First-principles data

## MgPb3SnTe5 [R3m]
rev-vdW-DF2 results
calculated electronic band gap: 0.53 eV